Simulation summary

Compound	Space group	System	Functional	Result
Ru2PtNiAl4	R-3m	-	PET-OMat-S (machine-learned potential)	formation energy -0.78 eV per atom
LuLi5	C2/m	-	PET-OMAD-S (machine-learned potential)	volume 21.4 Å³ per atom
InB4P3Sb2	Cm	-	r2SCAN+rVV10	lattice constant a 6.211 Å; lattice constant b 3.588 Å; lattice constant c 15.12 Å; density 4.919 g/cm³; mean distance to the nearest neighbour 2.076 Å; mean distance from In to its 3 nearest neighbours 2.414 Å
orthorhombic MgVO3	Cmcm	Ni substituting for vanadium, 16.7% Ni doping	r2SCAN meta-GGA	net spin moment of the cell 7 μB